Calculated properties

ordered Cd0.75Zn0.25S0.25Se0.75 (P3m1) (+1.5% [1-100] uniaxial strain) was studied in HSE06, where its a equals 4.250 Å, its c lattice constant equals 13.86 Å, its theoretical density equals 5.200 g/cm^3, its mean nearest-neighbour (NN) spacing equals 2.562 Å, its minimum distance from Cd to its nearest neighbors equals 2.548 Å and its largest Cd–ligand distance in the first coordination shell equals 2.650 Å.

Within HSE06, Na2HgSnS2Te2 (Fmm2) is found to have an a of 8.366 Å, a b-axis lattice constant of 8.980 Å, a c lattice constant of 13.84 Å, a theoretical density of 4.375 g/cm^3, a mean nearest-neighbour (NN) spacing of 2.611 Å and a minimum distance from Na to its nearest neighbors of 2.733 Å.

Within PBEsol, MoSbF6 (R-3) is found to have an a of 5.491 Å, a c lattice constant of 14.89 Å, a theoretical density of 4.250 g/cm^3 and a mean nearest-neighbour (NN) spacing of 2.065 Å.

Within PBEsol, Ca4Au3Sb (I4/mmm) is found to have an a of 5.166 Å, a c lattice constant of 14.34 Å, a theoretical density of 7.577 g/cm^3 and a mean nearest-neighbour (NN) spacing of 3.113 Å.